hafnium zirconium vanadium telluride HfZrVTe$_6$ in Cm, #8 / DFT-LDA (remark: doubtful: it includes the strain energy of another functional's geometry) / energy of mixing ΔE$_{mix}$ (reference states: Zr$_2$VTe$_6$ and Hf$_2$VTe$_6$, both in space group C2/m) -0.076 meV atom⁻¹